Calculated properties

| crystal | symmetry | functional | VB1–VB2 splitting [eV] |
|---|---|---|---|
| BaPoTeO6 | #149 | r2SCAN meta-GGA | 0.89 |